First-principles data

* amorphous phase of In-Ga-Zn-O with 2:3:1 cation stoichiometry, Ga atom (bonded to 4 O; 3.55 Å from the defect) at an O vacancy (charge +2; the missing O was bonded to 1 In and 2 Ga; nearest metals Ga at 1.9 Å, Ga at 2.3 Å, In at 2.5 Å, In at 3.0 Å and Ga at 3.2 Å): HSE06 on r2SCAN geometries (remark: such values missed their lab check; a learned potential made the glass) quadrupole coupling C_Q of ⁷¹Ga -19.5 MHz
* a Ga vacancy with added H near the interface of SiO2 on the polar faces of GaN, 3.3 Å into the GaN from interface 1, the Ga face, (0001), of GaN against SiO2: hybrid DFT (HSE06) (remark: one site in one model; the defect moves or rebonds away from this site) net spin moment (charge state +4) 0.00 μB, length of the H atom's shortest bond, to N (charge state +4) 1.016 Å, intrinsic atomic orbital (IAO) charge of the H atom (charge state +4) 0.28 e
* additional N atom in a-Ru72B28, ensemble average over cells, strongest binding site half occupied when equilibrated with ideal N2 gas: PBEsol on rescaled r2SCAN geometries (remark: not checked against measurements; a most stable site has a host atom moved to another place, and a lower one may have been missed; a learned potential made the glass) log10 of the gas pressure in bar (25 °C) 9.2, log10 of the gas pressure in bar (100 °C) 9.2, log10 of the gas pressure in bar (400 °C) 9.2
* hydroxyl-covered anatase TiO2(001) with a terminal OH density of 4.7 × 10¹⁴ cm⁻², C atom (in C4H12NSi; bonded to 2 H, N and C; one of 2 alike) of the adsorbed product of the step O-H* + SiH2(NEt2)2 → O-SiH2(NEt2)* + HNEt2, at a coverage of 0.78/nm²: HSE06 ΔSCF on r2SCAN+rVV10 geometries (remark: not checked against measurements; the real surface's full reconstruction is left out; the product may have lower forms) core-level C 1s binding-energy shift (relative to C bonded to 2 H, N and C in gaseous SiH2(NEt2)2) -0.53 eV